Calculated properties

orthorhombic OsTi2 in Cmcm by DFT-PBEsol -> magnetic moment 0.00 Bohr magnetons per atom
Ca3SiH2 in Cmcm by hybrid DFT (HSE06) -> calculated energy gap 0.82 eV
orthorhombic IrPS in Pmn21 by hybrid DFT (HSE06) -> calculated energy gap 2.10 eV
tetragonal MgSiTe5 in I-4 by DD-RSH-CAM with spin-orbit coupling -> calculated energy gap 1.62 eV
hexagonal NbNaTe2 in P-6m2 by r²SCAN+rVV10 with independent particles and G0W0's gap, where absorption reaches 1 per μm (remark: by direct transitions alone, 0.48 eV above the indirect gap) -> absorption onset (α = 1 μm⁻¹) 1.13 eV
tetragonal Li2SbO5P in P4/ncc by DFT (r2SCAN) -> crystallographic density D_x 3.56 g/cm3, E_compound − E_competing phases 143 meV/atom, cohesive energy E_c 4.69 eV per atom
orthorhombic ScCdRbSe3 in Cmcm by r²SCAN+rVV10 -> lowest optic-mode frequency ω_opt,min 43 cm⁻¹, highest phonon frequency at Γ with the non-analytical term correction 266 cm⁻¹, total hyperbolic bandwidth 166 cm⁻¹, wavenumber of the lowest infrared-active vibration 46 cm⁻¹
rhombohedral Ti2NaSbO6 in R3 by DFT (r2SCAN) -> atomic volume 11.9 Å3/atom
Heusler SnPt2Sc, compare: mixture by BEEF-vdW -> E_f (BEEF-vdW) -0.877 eV per atom, BEEF-vdW ensemble standard deviation of the formation energy 0.081 eV per atom, spread in the energy relative to the mixture of competing phases 64 meV/atom, ensemble probability of stability against decomposition into its competing phases 37 %
trigonal Y2CaS3 in P-3m1 by DFT (r2SCAN) -> enthalpy of formation -2.33 eV per atom
rhombohedral barium hexafluorosilicate in R-3m by DFT (r2SCAN) -> r2SCAN product of volumetric thermal expansion coefficient and isothermal bulk modulus at 300 K 3.37 MPa/K
rhombohedral PbCaSe2 in R-3m by DFT (r2SCAN) (remark: without LO-TO splitting) -> maximum zone-center phonon frequency (no LO-TO splitting) 197 cm⁻¹